Computed values

At the LDA level, Ge₃SiC₂ in #156 shows a near-Fermi-level density of states (DOS, window half-width ≈ 0.2 eV) of 0.300 states/eV per atom.
According to LDA, MoReSe4 in P-6m2 has a near-Fermi-level density of states (DOS, window half-width ≈ 0.2 eV) of 0.631 states/eV per atom.
At the PBE level, B4AlSbAs4 in Cm (+4.5% shear strain between [010] and [001]) (remark: doubtful) shows an average electron effective mass of 0.40 m₀.
In the lab, unstrained CdGa2Se4 (thiogallate, I-4) shows a smallest direct gap of 2.32 eV (300 K, allowed transition, optical). At the mBJ level, defect chalcopyrite cadmium gallium selenide in #82 (+1.5% isotropic strain within the (001) plane) shows a computed minimum direct energy gap of 2.508 eV.
At the PBEsol level, HfWTi₂O₈ in #47 (+1.6% isotropic strain within the (001) plane) shows an energy relative to the unstrained structure of 9.386 meV per atom and a mean in-plane stress σ∥ (positive = tensile) of 8.547 GPa.
Experimentally, Y2WO6 (P21/m) has a density of 6630 kg/m³, or 6.63 g/cm³. According to r2SCAN, Y2WO6 in Cmce has a crystal density of 6.509 g/cm3, a ⟨dNN⟩ of 2.025 angstrom, a lattice parameter a of 5.391 angstrom, a unit-cell edge length b of 16.19 angstrom, a c lattice constant of 5.350 angstrom and a ⟨dNN⟩ (Y site, 5-fold coordination) of 2.224 angstrom.
At the LDA level, SnSi₂Ge₃ in #44 (-3% [010] uniaxial strain) shows a lattice parameter a of 4.019 angstrom, a unit-cell edge length b of 11.67 angstrom, a c lattice constant of 5.749 angstrom, a crystal density of 4.837 g/cm3, a ⟨dNN⟩ of 2.392 angstrom and a minimum first-shell distance around Si of 2.353 angstrom.
According to PBEsol, a 2D sheet of InGaS₂ (with the lattice vectors of InGaSe₂) (remark: without LO-TO splitting) has a highest Γ-point phonon frequency of 301 cm⁻¹.